Simulation summary

amorphous Si2N2O with 1.7 NH2, 3.4 OH and 3.4 NH per nm², reaction NH2* + MeOH → OMe* + NH3 (surface group's replacement), 1.18 nm² surface cell; HSE06-D3(BJ)//r2SCAN+rVV10 (remark: not checked against measurements; its edge-sharing tetrahedra may be unusually reactive; one patch of a glass that a learned potential made); ETS relative to the separated reactants: 0.43 eV; reverse reaction barrier, measured from an intermediate: 1.26 eV
perovskite CaTiO3 with 1 Mg for Ti and 1 W for Ti in 8 formula units, lowest arrangement found, stress-free, space group P1, pseudocubic axes a ≤ b ≤ c; LDA (remark: the same calculation in PBEsol on the r2SCAN+rVV10 structure missed its lab check); ε∞,aa: 5.83; high-frequency dielectric constant along b: 5.85; high-frequency relative permittivity parallel to the c axis: 5.79
O_i in amorphous Ga2O3, site where the 0 charge state forms a peroxide anion, each O coordinated to two Ga, at 1.95 and 1.97 Å for one O and 1.91 and 2.03 Å for the other; HSE06 (remark: a learned potential made the glass; not checked against measurements, and a related check on crystals missed; a single hole may be bound too weakly; one site in one model; includes a lasting rearrangement of the glass); effective U parameter (correlation energy): -0.70 eV
zinc-blende SiC, H_i–B_C center, +1 charge state in 3C, total spin 1/2, near-C_2v symmetry; HSE06 (remark: probably depends on the cell's size); net spin magnetization summed over all B sites: 0.24 electrons; net spin magnetization summed over all C sites: 0.60 electrons; net spin magnetization summed over all H sites: 0.01 electrons; net spin magnetization summed over all Si sites: 0.15 electrons
initially bare GaAs(110), after adsorbing 17.7 H per nm², removal of one surface atom as AsH3(g), 1.35 nm² cell; RPBE//r2SCAN+rVV10 (remark: not checked against measurements; a rebuilt layer, which a real surface needn't reach; an upper bound); energy required for removal at the least strongly held site found, any ligands being taken from the surface: -0.35 eV
alpha-quartz SiO2 in P3221, Ge on Si's site next to interstitial Na, net spin 0 μB at charge +1 and 1 μB at charge 0, in a metastable form at charge 0; DD-r2SCAN (remark: one charge is never the lowest (negative U); such values missed their lab check); Franck–Condon energy EFC in final charge state +1, from the ground-state geometry of initial charge state 0: 2.85 eV; S (q = +1, from the q = 0 geometry): 98; 1D effective phonon energy ħΩ, charge +1, +1/0 CCD: 26 meV; 1D effective phonon energy ħΩ, charge 0, +1/0 CCD: 30 meV; photoluminescence linewidth at 0 K for recombination of a valence-band hole with the defect in charge state 0: 0.74 eV
TaN in P-6m2, Re_i diffusion; PBEsol on r2SCAN geometries (remark: not checked against measurements); activation energy for migration within the (001) plane: 1.33 eV; Em (3D): 2.89 eV; formation energy of the highest transition state for Re migration, referenced to bulk Re: 15.10 eV
amorphous In-Ga oxide (In:Ga = 1:5), In atom (bonded to 5 O at 2.08 to 2.34 Å), defect-free, quenched sample 6; r2SCAN (remark: such values missed their lab check, which had only other elements; a learned potential made the glass); ¹¹⁵In quadrupolar coupling constant C_Q: -194 MHz; electric-field-gradient (EFG) asymmetry η: 0.72
titanium trialuminide (TiAl₃) in I4/mmm, no. 139, Bi incorporated on the Al sublattice, lowest-energy inequivalent site, rich limits bounded by the elemental phases or spontaneous vacancy formation, competing compounds not considered; RPBE on r2SCAN geometries (remark: not checked against measurements); Bi impurity formation energy in the Ti-rich limit, referenced to bulk Bi: 0.86 eV; Bi impurity formation energy in the Al-rich limit, referenced to bulk Bi: 1.38 eV
Ge(110) slab with H atoms on the remaining surface sites, band of the antisymmetric Ge-B stretch of BH2 bonded to two Ge (mixed with the motion of the slab's own bonds; one mode per cell) at the reacting site after the step B2H6(g) → BH3* + BH3(g) (at two bonded surface atoms (bare Ge and bare Ge)), 1.4 nm² supercell; r2SCAN+rVV10 (remark: the product may have lower forms); harmonic normal-mode frequency: 308 cm⁻¹; harmonic frequency with H replaced by D: 288 cm⁻¹
gas-phase ion-pair formation e⁻ + CoCp(SMe2) → Co(SMe2)⁺ + Cp⁻ + e⁻; r2SCAN-D4//ωB97X-D3(BJ) (remark: not checked against measurements); thermodynamic threshold (T = 0 K): 7.97 eV
2H-AlN, V_N–Si_Al center, charge -3, spin 1/2, about Cs symmetry, nucleus: N with 3 Al at 1.80 to 1.82 Å, 2.66 Å from the atom with the most spin, mean of 2 alike; r2SCAN on HSE06 geometries; Voronoi spin population of the atom: 0.097 electrons
Ge3N4 in P63/m, structure type β-Si3N4, shear loading on (0001) parallel to [-12-10], other σij = 0; r2SCAN; E_strain at shear strain γ = 1.4%: 0.5 meV atom⁻¹; E_strain at shear strain γ = 3.5%: 3.3 meV atom⁻¹; E_strain at shear strain γ = 7%: 13.4 meV atom⁻¹; E_strain at shear strain γ = 10.5%: 29.9 meV atom⁻¹; E_strain at shear strain γ = 14%: 52.8 meV atom⁻¹; E_strain at shear strain γ = 17.5%: 81.9 meV atom⁻¹
beta-ZrF4 (-111), ligand transfer F* + B(CH3)3 → CH3* + BF(CH3)2, which hands CH3 to a top Zr atom (originally bonded to 6 F), surface unit cell of 1.80 nm²; transition-state theory on RPBE//r2SCAN+rVV10 (remark: r2SCAN+rVV10 missed its lab check on barriers; a lower path may exist); base-10 logarithm of the forward rate per unoccupied site in s⁻¹, from the gas at 1 Torr, 150 °C: -19.4; base-10 logarithm of the forward rate per unoccupied site in s⁻¹, from the gas at 1 Torr, 250 °C: -15.7; base-10 logarithm of the forward rate per unoccupied site in s⁻¹, from the gas at 1 Torr, 350 °C: -13.2
gaseous Ca(O2CH), name: (formato)calcium; binary-encounter-Bethe (BEB) theory on G0W0 levels//ωB97X-D3(BJ) (remark: not checked against measurements); position of the maximum in the electron ionisation cross-section: 64 eV
rhombohedral YOF in R-3m, Se on O's site; r2SCAN with HSE06 band edges (remark: the host's gap may be too narrow); transition level (0/2+) above Ev: 1.97 eV; transition level (0/2+) below Ec: 4.67 eV
gaseous GaCpMe2, name: (cyclopentadienyl)dimethylgallium; G0W0@ωB97X-D3(BJ)//ωB97X-D3(BJ) (remark: not checked against measurements); binding energy of occupied level 2, counted from the highest, with levels of like energy grouped: 10.0 eV; binding energy of occupied level 3, counted from the highest, with levels of like energy grouped: 11.6 eV; binding energy of occupied level 4, counted from the highest, with levels of like energy grouped: 12.9 eV; binding energy of occupied level 5, counted from the highest, with levels of like energy grouped: 13.4 eV; binding energy of occupied level 6, counted from the highest, with levels of like energy grouped: 13.7 eV; binding energy of occupied level 7, counted from the highest, with levels of like energy grouped: 13.9 eV
gas-phase dissociative ionization e⁻ + Zr(NHMe)(NMe2)3 → Zr(NHMe)(NMe2)2⁺ + NMe2 + 2 e⁻; PBE0-D3(BJ)//ωB97X-D3(BJ) (remark: not checked against measurements); thermodynamic threshold (T = 0 K): 8.82 eV
BN in F-43m, Cu on B's site, charge +1, spin 3/2, about Td symmetry, nucleus: B with 4 N at 1.55 to 1.57 Å, 4.44 Å from the atom with the most spin, mean of 12 alike; HSE06 (remark: in a test radical the isotropic part was over 25% off the all-electron value); smallest-magnitude principal value of the ¹¹B hyperfine tensor: -0.12 MHz; intermediate-magnitude principal value of the ¹¹B hyperfine tensor: -0.93 MHz; ¹¹B principal hyperfine component Azz (largest in magnitude): -1.01 MHz; core polarisation term of the ¹¹B isotropic HFCC: 0.08 MHz
hydroxyl-terminated α-Al2O3(0001) (15.3 μ-OH/nm²), band of the symmetric C-H stretch of CH3 bonded to N (2 modes per cell) at the reacting site before the step O-H* + O-SiMe2(NMe2)* → (O)2SiMe2* + HNMe2 (earlier: SiMe2(NMe2)2 binds at O-H and loses NMe2 as HNMe2), 1.4 nm² supercell; r2SCAN+rVV10 (remark: not checked against measurements); IR intensity per cell from the dynamic dipole normal to the surface: 150 km/mol
monoclinic HfO2 in P21/c, V_O–V_Hf center, at the O site with 3 Hf neighbors (average distance 2.08 Å), spin moment 0 μB in the -2 charge state and 1 μB in the -3 charge state, with the -3 charge state in a metastable structure; HISS; mass-weighted atomic displacement between the relaxed -2 and -3 charge states: 3.93 amu^½ Å; max. atomic displacement, -2/-3: 0.36 Å
InN in P63mc, wurtzite, (0001)[1-100] shear, all other stress components relaxed; r2SCAN; shear-induced dilatation at 1.4% shear strain: 0.0 %; shear-induced dilatation at 3.5% shear strain: 0.0 %; shear-induced dilatation at 7% shear strain: -0.1 %; shear-induced dilatation at 10.5% shear strain: -0.4 %; shear-induced dilatation at 14% shear strain: -0.7 %; shear-induced dilatation at 17.5% shear strain: -1.1 %
GaN (P63mc) with Cl on 2.78% of the N sites (1.2×10²¹ cm⁻³), periodic array of neutral dopants, at the undoped r2SCAN lattice, no spin-orbit coupling; r2SCAN (remark: the same calculation in HSE06 missed its lab check); Burstein–Moss shift ΔEBM (undoped host, rigid bands, same electron concentration): 2.098 eV; rigid-band electron optical effective mass of the undoped host at equal carrier density: 0.606 m0; ħω_p (unscreened, undoped host in the RBA, equal electron density): 2.36 eV
NbB2 in P6/mmm, In_i diffusion; PBEsol on r2SCAN geometries (remark: not checked against measurements); activation energy for migration within the (001) plane: 2.37 eV; upper bound on the migration barrier for three-dimensional diffusion: 4.58 eV; formation energy of the highest transition state for In migration, referenced to bulk In: 14.59 eV; energy of the true interstitial relative to the lowest-energy configuration, in which it occupies a host site: 1.91 eV; direct interstitial hopping barrier (no intermediate substitutional configuration): 2.66 eV